Crystal & Space group & Case & Method & Remark & Result \\
\hline
MgMn$_{6}$Ga$_{3}$As$_{3}$ & No. 187 & - & DFT-PBE & - & magnetization M 0.97 μB per atom \\
Pt$_{2}$AgCu & No. 225 & - & PET-OMat-S (machine-learned potential) & - & average volume per atom 15.3 Å³ per atom \\
NbZrTiO6 & P3m1 & - & MACE-MPA-0 (machine-learned potential) & - & formation energy from the elements -2.94 eV per atom \\
Na2GeO3 & Cmc21 & - & DFT-r2SCAN & - & effective mass of electrons 0.43 m_e \\
RbH$_{2}$PO$_{3}$Te & No. 8 & - & DFT-r2SCAN & doubtful & reciprocal of the direction-averaged inverse hole effective mass 1.588 m_e \\
rock salt niobium nitride & - & at 12 GPa & DFT-r2SCAN & - & D(E) averaged from about 0.2 eV below to about 0.2 eV above E$_{F}$ 0.416 states/eV per atom; average Fermi velocity 9.125 10⁵ m/s \\
rhombohedral InAlGa2O6 & R3, #146 & uniaxial strain ε = +3% along [1-100] & PBE0@PBE & - & calculated bandgap energy 4.50 eV \\
FeCo6Pt7 & P4/mmm & at 2.5 GPa & DFT-PBE & - & change in cell volume -1.111 % \\